First-principles data

With DD-PBE0 on HSE06 geometries, we obtain for nitrogen on the boron site in h-BN in P6₃/mmc, hexagonal (at the measured lattice, charge -1, spin 1/2, about Cs symmetry, nucleus: B with 3 N at 1.38 to 1.48 Å, 2.84 Å from the atom with the most spin, mean of 2 alike) (remark: a lower, rearranged state exists) an a_iso(¹¹B) of -3.10 MHz, a ¹¹B anisotropic hyperfine constant b (A∥ = a + 2b) of -1.31 MHz, an e²qQ/h for ¹¹B of 3.62 MHz and a spin-up minus spin-down electron count in the atom's Voronoi cell of 0.016 electrons.